Calculations on a two-dimensional (2D) nanosheet of Bi1 Sb1 Se3 (uniaxial Δa/a0 = +1%, with a the shortest lattice vector) with r²SCAN+D3(BJ) (remark: doubtful) yield an E_vac − E_VBM of 5.92 eV.

Calculations on ZrTiV4Si12 (P2) with r2SCAN meta-GGA yield a distance from vanadium to the closest atom in its first coordination shell of 2.472 Å and a distance from V to its farthest first-shell neighbor of 2.766 Å.

With DFT (PBE), we obtain for Bi2WO6 (Cmce) (-1% uniaxial strain along [001]) (remark: doubtful) a hole effective mass (harmonic mean over directions) of 1.654 m0.

Calculations on BC8 elemental tin (+2% [001] uniaxial strain, lateral dimensions fixed) with DFT (PBEsol) yield a DOS near EF (about ±0.2 eV) of 0.305 states/eV per atom, a ΔE vs. the undeformed cell of 2.517 meV per atom and an axial stress under uniaxial loading (tensile positive) of 1.255 GPa.

Calculations on Al3 La2 Lu1 O9 (Cmmm) with MACE-MPA-0 (machine-learned potential) yield an average volume per atom of 10.7 A^3/atom.

Calculations on 2H-tungsten(IV) telluride with rev-vdW-DF2 yield an average volume per atom of 25.5 A^3/atom.

With DFT-LDA, we obtain for Ba1 O2 S1 Ti1 (Pm) (-2.4% [010] uniaxial strain, lateral dimensions fixed) a hole effective mass (harmonic mean over directions) of 0.546 m0, a ΔE vs. the undeformed cell of 5.705 meV per atom and an axial stress under uniaxial loading (tensile positive) of -4.221 GPa.

With DFT (PBEsol), we obtain for Ca1 S3 V1 (P4mm) (non-spin-polarized) (remark: doubtful: it includes the strain energy of another functional's geometry) an energy difference E − EFM (reference initialized as FM) of 114.5 meV per V atom.

When unstrained WO3 (P21/c) is measured, the smallest direct gap is 3.5 eV (direct optical gap, photoelectrochemical). Calculations on ReO3-type tungstia (ε_biax = -3% in the (110) plane) with HSE06@PBE yield a computed smallest direct gap of 2.930 eV.

With r2SCAN meta-GGA, we obtain for Mg1 Si2 (R-3m) (+1.6% uniaxial strain parallel to [0001]) a DOS near EF (about ±0.2 eV) of 0.243 states/eV per atom and a mean Fermi speed of 7.757 10⁵ m/s.

In experiments on Co (fcc, Fm-3m), the saturation moment per atom is 1.7 μB (bulk phase value). Calculations on dhcp Co (P63/mmc) with DFT (PBEsol) yield a net magnetic moment μ of 1.61 μ_B/atom.

With HSE06@PBE, we obtain for SnGeSi2O8 (Imm2) (+2.4% biaxial strain in the (100) plane) a computed smallest direct gap of 3.971 eV.

With MACE-MPA-0 (machine-learned potential), we obtain for sudburyite (PdSb) (P63/mmc) (+3% biaxial strain in the (10-10) plane) a softest optical mode frequency at q = 0 (negative if unstable) of 65.23 1/cm.

Calculations on Mg5Zn (P2/m) with DFT (PBE) (remark: doubtful) yield a DOS near EF (about ±0.4 eV) of 0.334 states/eV per atom.

Calculations on Si11 Sn1 (Cm) (at a pressure of 8 GPa) with DFT-LDA yield a computed band gap of 0.00 eV.

Calculations on Hf2ZrC2N (P3m1) (+1.2% biaxial strain in the (0001) plane) with SCAN yield a DOS near EF (about ±0.2 eV) of 0.161 states/eV per atom.